DFT results

- tetragonal Ruddlesden-Popper Sr3Hf2O7 (space group I4/mmm): r2SCAN formation energy from the elements -3.5 eV atom⁻¹
- (11-20)-oriented Be1 Ca2 Ir1 surface (space group P-3m1): r2SCAN specific surface energy 0.9 J m⁻²
- 4H-SiC, doped with 10^20 cm⁻³ Ga, grown at 2150 °C with anion share 1: VASP (PBEsol) log₁₀(p/cm⁻³) 19.40, base-10 logarithm of the compensating charge per cubic centimeter 16.18, supersaturation of the dopant 0.110 eV
- Ca3 In1 Ni5 (space group Imma): PBE magnetic moment per atom 0.0 Bohr magnetons per atom